According to r²SCAN, Mg diffusing along the (10-12)[1-210] STGB of hcp Ru (remark: this method missed its lab check; may depend on the cell's width) has a Mg interstitial/interstitialcy migration energy, [10-1-1] direction of 3.01 eV.